First-principles data

* trigonal ordered WTaS<sub>1.5</sub>Te<sub>0.5</sub>Se<sub>2</sub> (space group P3m1): LDA density of states within about 0.4 eV of the Fermi level 0.430 states/eV per atom
* Cu6GaSn (space group P-6m2): r²SCAN density of states within about 0.4 eV of the Fermi level 0.271 states/eV per atom
* tetragonal LiAl (space group I4<sub>1</sub>/amd), neutral missing Al atom (v<sub>Al</sub>), 32-atom supercell at -0.75% (001) epitaxial strain: AM05 (remark: doubtful: the k-mesh, or the interpolation on it, may be too coarse) density of states within about 0.4 eV of the Fermi level 0.192 states/eV per atom
* monoclinic FeCo<sub>2</sub>NiB<sub>2</sub> (space group Cm), Cr-on-Fe substitution (Cr<sub>Fe</sub>), site fraction 1/6: GGA-PBEsol density of states within about 0.4 eV of the Fermi level 1.030 states/eV per atom, spin polarisation near the Fermi level -35.14 %, net spin moment of the cell 19.32 μB, largest spin moment on one atom 1.871 μB
* CoS2 (space group Pa-3), P substituting for S, 1 in 16: rSCAN density of states within about 0.4 eV of the Fermi level 0.325 states/eV per atom, spin polarisation near the Fermi level 87.10 %, net spin moment of the cell 6.918 μB, largest spin moment on one atom 1.066 μB
* trigonal In<sub>3</sub>NPAs (space group P3m1), neutral missing P atom (v<sub>P</sub>), supercell of 24 atoms: r²SCAN density of states within about 0.4 eV of the Fermi level 0.180 states/eV per atom
* orthorhombic La<sub>3</sub>In<sub>8</sub>Pb (space group Pmmm): GGA-PBE (remark: doubtful) density of states within about 0.4 eV of the Fermi level 0.445 states/eV per atom
* trigonal CuNiS<sub>2</sub> (space group P3m1): GGA-PBE density of states within about 0.4 eV of the Fermi level 0.515 states/eV per atom
* LaRu2P2 (space group I4/mmm), Se substituting for P, 1 in 10: r²SCAN density of states within about 0.4 eV of the Fermi level 0.480 states/eV per atom
* monoclinic ordered Hf<sub>0.8</sub>Ti<sub>0.2</sub>N (space group C2/m), neutral missing Hf atom (v<sub>Hf</sub>) (site 2 of 2), supercell of 30 atoms: GGA-PBEsol density of states within about 0.4 eV of the Fermi level 0.256 states/eV per atom
* orthorhombic Ti<sub>4</sub>V<sub>3</sub>MoN<sub>4</sub> (space group Pmm2), S-on-N substitution (S<sub>N</sub>) (site 2 of 4), 25% S doping: GGA-PBE density of states within about 0.4 eV of the Fermi level 0.805 states/eV per atom
* In2Ga2AsSb3 (space group R3m), Si substituting for In (site 2 of 2), 1 in 8: r²SCAN density of states within about 0.4 eV of the Fermi level 0.095 states/eV per atom
* cubic MoSi (space group P2<sub>1</sub>3), Ga-on-Si substitution (Ga<sub>Si</sub>), 6.25% Ga doping: GGA-PBE (remark: doubtful: the average over energy may be far from the value at the Fermi level itself, and can even change the other way) density of states within about 0.4 eV of the Fermi level 0.665 states/eV per atom
* Cu, neutral Cu vacancy (v<sub>Cu</sub>), supercell of 27 atoms: GGA-PBE density of states within about 0.4 eV of the Fermi level 0.283 states/eV per atom
* monoclinic Si<sub>7</sub>CGe<sub>6</sub> (space group Cm): GFN1-xTB (tight binding) density of states within about 0.4 eV of the Fermi level 0.075 states/eV per atom
* Cd4TeSe3 (space group Pm-3m): GGA-PBEsol (remark: doubtful) density of states within about 0.4 eV of the Fermi level 0.234 states/eV per atom